PbZrSr2O6 [No. 99], in the Sr2ZrTiO6 lattice / r2SCAN+rVV10 / mean electron effective mass: 0.29 electron masses